DFT results

Cu (Fm-3m), W-Cl pair (W on Cu's site and Cl on Cu's site), 108-site supercell, 4.55 Å apart, on lattice sites 4.37 Å apart, sharing 2 host neighbours by r2SCAN => change in relaxation volume upon pair formation 0.1 Å³, maximum displacement d_max of the host atoms 0.11 Å, Bader charge on W 0.56 e, shortest W-Cu interatomic distance 2.55 Å, off-center displacement of W 0.01 Å, Bader charge on Cl -0.61 e